substitutional Zn on an Al site near the amorphous Al2O3/amorphous InGaZnO4 interface (a-Al2O3 side, 4.9 Å from interface 2, site with 5 O nearest neighbors) was studied in HISS (remark: one site in one model; shallow levels aren't counted), where its stable charge state at the a-InGaZnO4 VBM equals 1 e and its equilibrium defect charge in the n-type limit, E_F = E_C of amorphous InGaZnO4 equals -1 e. substitutional N on an O site near the amorphous SiO2/amorphous InGaZnO4 interface (z = 3.0 Å into amorphous InGaZnO4, with z = 0 at interface 1) was studied in TASK (remark: one site in one model; shallow levels aren't counted; includes a wider rearrangement of the stack), where its stable charge state at the a-InGaZnO4 VBM equals 5 e and its equilibrium defect charge in the n-type limit, E_F = E_C of amorphous InGaZnO4 equals -1 e. substitutional Ga on an Hf site near the amorphous HfO2/amorphous InGaZnO4 interface (a-HfO2 side, 5.9 Å from interface 2, site with 7 O nearest neighbors) was studied in TASK (remark: one site in one model; shallow levels aren't counted), where its stable charge state at the a-InGaZnO4 VBM equals 1 e and its equilibrium defect charge in the n-type limit, E_F = E_C of amorphous InGaZnO4 equals -1 e.